DFT results

1. CH3C(C)CH3/Ru(0001) adsorption system: rev-vdW-DF2 net Bader charge of the adsorbate -0.49 e, work-function difference between the surface with and without the adsorbate, one adsorbate per 1.02 nm² -0.55 eV, wavenumber of the stiffest harmonic adsorbate mode 2990 1/cm
2. NH2 adsorbed on Mo(110) with a precoverage of 1.7 (CH3)3CN nm⁻², in-plane cell area 1.75 nm²: rev-vdW-DF2 net Bader charge of the adsorbate -0.52 e, ΔΦ_ads -0.13 eV, wavenumber of the stiffest harmonic adsorbate mode 3397 1/cm
3. P2/Rh(211) adsorption system: rev-vdW-DF2 (remark: a pose with a barely broken bond is lower; some starts fell apart, so it may be short-lived) net Bader charge of the adsorbate 0.20 e, work-function difference between the surface with and without the adsorbate, one adsorbate per 1.07 nm² 0.00 eV, wavenumber of the stiffest harmonic adsorbate mode 338 1/cm